DFT results

At the r²SCAN level, tetragonal Sn3CuPd4La2 in P-4m2 shows a PDOS(EF) of lanthanum 5d orbitals per eV per atom of La of 0.84, a PDOS(EF) of lanthanum 4f orbitals per eV per atom of La of 0.096, a PDOS(EF) of palladium 4d orbitals per eV per atom of Pd of 0.27, a PDOS(EF) of copper 3d orbitals per eV per atom of Cu of 0.14, a PDOS(EF) of tin 5s orbitals per eV per atom of Sn of 0.047 and a PDOS(EF) of tin 5p orbitals per eV per atom of Sn of 0.63.

At the r²SCAN level, hexagonal Al3OsSc3Si2 in P-62m shows a PDOS(EF) of scandium 3d orbitals per eV per atom of Sc of 0.34, a PDOS(EF) of osmium 5d orbitals per eV per atom of Os of 0.21, a PDOS(EF) of aluminum 3p orbitals per eV per atom of Al of 0.095 and a PDOS(EF) of silicon 3p orbitals per eV per atom of Si of 0.095.